| crystal | space group | case | theory | remark | result |
|---|---|---|---|---|---|
| Ge(100) slab with Cl surface coverage of 12.5 atoms per square nanometre, built from the bare p(2×2) surface with buckled dimers | - | removal of one surface atom as GeCl4(g), 1.28 nm² slab cell | HSE06//r2SCAN+rVV10 | not checked against measurements; a rebuilt layer, which a real surface needn't reach; an upper bound | removal energy (at the easiest site found, with any ligands taken from the surface) 1.27 eV |
| rutile-type TiO2 with 1 Nd and 1 Ta substituted on the Ti sublattice per 8-formula-unit cell | - | stress-free P1 structure, lowest-energy arrangement identified | DD-PBE0 on r2SCAN+rVV10 geometries | not checked against measurements; functionals give different forms of the rutile cell; 4f levels left out | computed band gap 3.57 eV |
| clean tungsten (110) surface | - | reaction Si(OH)(OtBu)3 → Si(OH)(OtBu)2* + OtBu* (Si(OH)(OtBu)3 = tris(tert-butoxy)(hydroxy)silane), in-plane cell area 1.13 nm² | r2SCAN+rVV10 | this method missed its lab check on barriers; crowded by its periodic images | transition-state energy (relative to the separated reactants) -1.87 eV |
| t-ZrO2 | - | substitutional B on the Zr site | r2SCAN | - | Bader charge of the B atom (defect charge +3) 2.41 e; Bader charge of the B atom (defect charge -1) 2.41 e |
| diamond-structure Ge (Fd-3m) in which As replaces 1.85% of the atoms (N_As = 8.1×10²⁰ cm⁻³) | - | regularly spaced neutral dopants, constrained to the pristine r2SCAN cell, no SO coupling, CBM assigned to the L point | r2SCAN | not checked against measurements | Fermi level above the conduction band edge (undoped host with as many electrons in rigid bands) 0.436 eV; density of states at the Fermi level (undoped host with as many electrons in rigid bands) 5e+21 per eV per cm³ |
| a-HfO2 with an OH site density of 6.7 sites/nm² | - | (1,3-cyclohexadiene)(p-cymene)ruthenium adsorbed, in-plane cell area 1.19 nm² | r2SCAN+rVV10 | one patch of a glass that a learned potential made | shortest distance from the molecule's H to the surface's Hf 2.87 Å; net Bader charge of the adsorbed molecule 0.00 e |
| metal–ligand bond cleavage on Ru(0001) (Ru(cyclo[CCHCHCHCHCH])(chd)* → Ru(chd)* + cyclo[CCHCHCHCHCH]*) | - | chd: 1,3-cyclohexadiene | harmonic transition-state theory on r2SCAN+rVV10//rev-vdW-DF2 | the same calculation in rev-vdW-DF2 missed its lab check on barriers | log10 of the forward rate constant in s⁻¹ (200 °C) 7.9; log10 of the forward rate constant in s⁻¹ (300 °C) 8.8; log10 of the forward rate constant in s⁻¹ (400 °C) 9.5; log10 of the backward rate constant in s⁻¹ (300 °C, per site at unit coverages) 9.4 |
| TiSi2 | Fddd | Si-rich by 0.2 at.%, a < b < c | RPBE + dilute-defect thermodynamics | the same calculation in r2SCAN missed its lab check on diffusion in compounds | effective activation energy at 300 °C of diffusion by the Si vacancy, formation plus migration (along c) 3.94 eV; effective activation energy at 300 °C of diffusion by the Ti vacancy, formation plus migration (along c) 4.00 eV; effective activation energy at 300 °C of diffusion by the Si interstitial, formation plus migration (along c) 1.70 eV; effective activation energy at 300 °C of diffusion by the Ti interstitial, formation plus migration (along c) 6.53 eV |